## single Kr atom on freestanding graphene with a pore formed by removing one C₆ ring and replacing the 6 edge atoms with N
rev-vdW-DF2 on r2SCAN+rVV10 geometries results
remark: r2SCAN+rVV10 missed its lab check on the few such cases measured; partly strain, at r2SCAN+rVV10's lattice constant
relative energy of the membrane-crossing TS (free gas + sheet = 0): 1.22 eV
diffusion barrier through the sheet, starting from the physisorption site: 1.39 eV

## gas-phase reaction CoH(CO)4 → Co(CO)4 + H
PBE0-D3(BJ) results
remark: not checked against measurements
bond dissociation energy at 298 K (as an enthalpy): 243.3 kJ/mol
ΔS_rxn at 298 K and 1 bar: 126 J/(mol K)

## one Zn atom on free-standing monolayer 1T-SnS2 with one S vacancy in the upper face
RPBE on r2SCAN+rVV10 geometries results
remark: the same calculation in r2SCAN+rVV10 missed its lab check; a lower state that displaces an atom of the sheet isn't counted
E_ads at the most favorable site, referenced to the isolated atom, positive for binding: 1.22 eV
energy relative to an adatom on the pristine sheet at its deepest site: -0.87 eV

## Mg-Ti co-doped wurtzite Al0.67Sc0.33N with 4.17% Mg and 4.17% Ti on the cation sites, relaxed lattice parameters and positions (zero stress), one Al28Sc16Ti2Mg2N48 SQS, no configurational averaging
HSE06 results
remark: not checked against measurements
lattice constant a: 3.286 Å
lattice constant c: 4.988 Å

## aqueous cleavage of the Ge-H bond of GeH(GeH3)2-H (a cluster model of germanium) by HF with HCl, extra explicit H2O: 3, etchant: 1 mol/L, preassociated, pathway: direct, no adduct
PBE0-D3(BJ)/SMD//B3LYP-D4 results
remark: this method missed its lab check; ωB97M-V's barriers for Ge and SiGe are far above those from measured etch rates
activation free energy at 25 °C (largest rise from the reactants or any earlier minimum): 118.0 kJ/mol
log10(k_Eyring/s⁻¹) per bond at 25 °C with 1 mol/L pre-associated etchant: -7.9

## trisilylamine adsorbed on bare cubic TaN(100), distorted, adsorbed as the whole molecule, 0.65 per square nanometre
r2SCAN+rVV10 results
remark: the thin slab distorts; the surface is metastable, as it has a lower form; at best metastable, as a reacted form is lower in r2SCAN+rVV10; a bond of the surface opens
adsorbate net charge from Bader analysis: 0.33 e
work function change upon adsorption: 0.16 eV

## splitting of surface-bound Si2H6 into surface-bound SiH3SiH2 and one hydrogen adatom on the Si termination of C54-TiSi2(111) precovered with CH3CH(CH3)O at an areal density of 4.4 nm⁻², 1.36 nm² surface supercell
r2SCAN+rVV10//rev-vdW-DF2 results
remark: the same calculation in rev-vdW-DF2 missed its lab check on clean surfaces' barriers; the surface itself rearranges; the layer rearranges into a higher form than its reference, and a lower one may exist; an adsorbed state may be short-lived; the layer has a lower arrangement that the search missed; counts from the reactant's rearranged layer; the top may be too high, as its layer is in a higher form than the reactant's; the search may have missed a lower arrangement of the layer; the barrier may be far too high, as the top wasn't joined to the reactant; no saddle, as the path falls straight to the products; further bonds break past the saddle
energy at the proposed path's maximum minus that of the non-interacting adsorbed products: 0.39 eV

## the aqueous cleavage of the Ge-Si bond of Ge(GeH3)(SiH3)(OH)-SiH3 (a cluster model of SiGe) by F⁻, 3 further explicit waters, etchant at 1 mol/L, direct path with no adduct
PBE0-D3(BJ)/SMD//B3LYP-D4 results
remark: this method missed its lab check; no saddle was found, so a constrained structure stands in for it
free energy ΔG at 25 °C of the first activated complex, in which Ge-F forms as Ge-Si breaks, taking the separated reactants as zero: 145.9 kJ/mol

## Si–C bond cleavage by aqueous F⁻ in the low-k organosilicate cluster model SiF3-CH3, no further explicit waters, etchant at 1 mol/L, associative path
r2SCAN-D4/SMD//B3LYP-D4 results
remark: this method missed its lab check; rough, as its top isn't a saddle; B3LYP-D4 and ωB97M-V disagree, so the saddle may be misplaced; with so few waters the separated reactants lie too high, so the etchant seems too reactive
activation free energy at 25 °C (largest rise from the reactants or any earlier minimum): 242.5 kJ/mol
log10 of the pseudo-first-order Eyring rate constant per bond in s⁻¹ at 25 °C and 1 mol/L etchant: -29.7

## isolated slab with 2 metal-atom layers built from bulk ferroelectric Pca21 ZrO2 in the (010) orientation, polar axis along c, clean surfaces
one-shot HSE06 on r2SCAN+rVV10 orbitals and geometries results
remark: not checked against measurements; the film left that phase as it relaxed, and what it became depends on the search
slab energy in excess of the bulk crystal divided by the total area of both surfaces: 1.159 J m-2
energy measured from that of the bulk P21/c monoclinic structure: 1031.9 meV per cation

## cleavage of the Ge–O bond by aqueous F⁻ in the GeCl3-OGeH3 cluster model of GeO2, 3 additional explicit water molecules, 1 M etchant, associative mechanism
LC-ωPBE-D3(BJ)/SMD//B3LYP-D4 results
remark: this method missed its lab check
ΔG(separated reactants → reactant complex) at 25 °C: 43.9 kJ/mol
Gibbs energy change from the separated reactants to the first intermediate (adduct) at 25 °C: 4.3 kJ/mol
Gibbs energy of the Ge–O bond-forming transition state (TS2) at 25 °C measured from the reactants at infinite separation: 22.8 kJ/mol
relative free energy at 25 °C of the adduct formed as the second intermediate, with the sum of the isolated reactants set to zero: 10.6 kJ/mol
relative free energy of TS3 (3 H transfers, 25 °C, isolated reactants = 0): 29.4 kJ/mol
Gibbs energy of the third reaction intermediate (adduct) minus the summed Gibbs energies of the individual reactants at 25 °C: 5.6 kJ/mol

## amorphous In-Ga-Zn oxide (In:Ga:Zn = 5:1:6), O atom (bonded to 3 In and 1 Zn; 3.32 Å from the defect) at an O vacancy (charge +2; the missing O was bonded to 2 In and 1 Zn; nearest metals Zn at 2.1 Å, In at 2.4 Å, In at 2.4 Å, Zn at 3.0 Å and In at 3.3 Å)
r²SCAN results
remark: such values missed their lab check; a learned potential made the glass; includes a lasting rearrangement of the glass
NQCC C_Q for ¹⁷O: 1.87 MHz
asymmetry parameter η of the electric field gradient tensor: 0.85

## freestanding rutile-type TiO2 (P42/mnm) nanosheet with (101) faces and a thickness of 10 cation layers, unpassivated
one-shot HSE06 on r2SCAN+rVV10 orbitals and geometries results
remark: not checked against measurements
specific surface energy (mean of both faces): 1.1 J m-2

## gas-phase dissociative electron attachment e⁻ + Ru(MeCp)(NH2) → Ru(MeCp) + NH2⁻
PBE0-D3(BJ)//ωB97X-D3(BJ) results
remark: not checked against measurements
thermodynamic energy threshold E_thr at 0 K: 3.38 eV

## the intermediate in the aqueous cleavage of the Si-O bond of Si(OSi(OH)3)2F-OSi(OH)3 (a cluster model of SiO2) by F⁻, 3 further explicit waters, etchant at 1 mol/L, associative path; at this point: adduct
B3LYP-D4/C-PCM results
distance between the central Si and the leaving O: 1.651 Å

## isolated slab with 6 metal-atom layers built from bulk ferroelectric Pca21 HfO2 in the (100) orientation, polarization along c, H2O adsorbed on both sides, 4 per side per 25 Å² surface cell
r2SCAN+rVV10 results
remark: not checked against measurements; some molecules are loosely bound and turn easily; sensitive to the arrangement of H; the k-mesh can miss a band edge
ionization energy averaged over both surfaces: 5.75 eV
electron affinity averaged over both surfaces: 0.98 eV
calculated band gap E_g (counting any surface states): 4.8 eV

## an O vacancy in amorphous Ga2O3, 180-atom sample no. 8
HSE06 results
remark: a learned potential made the glass; not checked against measurements; the RPA puts such levels lower in energy
(+2/0) charge transition level below the conduction band minimum, between the most stable site of each charge state: 0.70 eV

## polar orthorhombic ZrO2 with Ti substituting for 6.25% of the cations, epitaxial constraint: polar phase (001), biaxial strain +1%, orientation of lowest energy for this phase, 1 SQS, Zr30Ti2O64
LDA results
remark: not checked against measurements
energy above the polar Pca2_1 film: -3.9 meV per formula unit

## the gas-phase dissociation AsOCl3⁺ → AsCl3⁺ + O
ωB97M-V//ωB97X-D3(BJ) results
remark: not checked against measurements
D(0 K): 2.67 eV

## gas-phase reaction Ge2H6 + H2O → GeH2(GeH3)(OH) + H2
CCSD(T)//PBE0-D3(BJ) results
remark: not checked against measurements
ΔH(298 K) of reaction: 1.0 kJ/mol

## a free-standing (100) film of 6 cation layers cut from rutile (P42/mnm) GeO2, bare
HSE06 on r2SCAN+rVV10 geometries results
remark: this method missed its lab check; the k-mesh can miss a band edge
ionisation energy from the bulk band edge (mean of both faces): 9.57 eV

## Al at the Σ5 (210)[001] symmetric tilt grain boundary in fcc Ir, substituting for Ir, 1.21 solute atoms per nm²
r²SCAN results
min. Al-Ir interatomic distance, d_min: 2.39 Å
Bader charge q_B of the Al impurity: 2.26 e
extra boundary-normal displacement of the grains compared with the clean boundary (positive = expansion): -0.03 Å

## bare ruthenium (0001) substrate, band of the Ru-S stretch of S bonded to C and three Ru (mixed with the skeletal bend at Ru bonded to 9 Ru and S; skeletal bend at S bonded to C and three Ru; the higher in wavenumber of 2 such; one mode per cell) at the reacting site after the step EtSH → SEt* + H* (EtSH dissociates at a bond to H), 1.0 nm² supercell
rev-vdW-DF2 results
remark: not checked against measurements; the product may have lower forms
infrared intensity I_⊥ (per cell, field perpendicular to the surface plane): 0.0 km/mol

## ZrIrSn (P-62c), r2SCAN-optimized geometry
r2SCAN + spin-orbit coupling results
a-axis ρ₀λ figure of merit in the constant-mean-free-path approximation: 84.2 ×10⁻¹⁶ Ω m²
resistivity–mean free path product for transport along c, constant-λ approximation: 24.5 ×10⁻¹⁶ Ω m²
resistivity-mean free path product ρλ in the constant-λ approximation (from the orientationally averaged conductivity): 46.5 ×10⁻¹⁶ Ω m²